First-principles data

Q: What does PBEsol give for TlCsO2 in R3m?
A: The V/N is 18.1 Å³/atom.

Q: What does PBEsol give for LuGeNO2 in Imma?
A: The V/N is 10.5 Å³/atom.

Q: What does rVV10 give for BrCl in Cmcm (-0.5% biaxial strain in the (100) plane) (remark: doubtful: it relaxed to a cell whose proportions differ from the given one's by over 8%)?
A: The V/N is 28.2 Å³/atom.

Task: estimate the AM05 result for CuWTa2 in Fm-3m.
Answer: V/N 15.8 Å³/atom

Q: What does BEEF-vdW give for Au4Sc in I4/m?
A: The V/N is 18.6 Å³/atom.

Q: What does SevenNet-l3i5 (machine-learned potential) give for AlRu3Nb2 in Cmmm (remark: doubtful: it relaxed to a cell whose proportions differ from the given one's by over 8%)?
A: The V/N is 15.3 Å³/atom.

Q: What does r2SCAN give for InSr2NaI2Br4 in P1?
A: The V/N is 39.5 Å³/atom.

Task: estimate the r2SCAN result for PtLi2O2 in Immm.
Answer: V/N 10.4 Å³/atom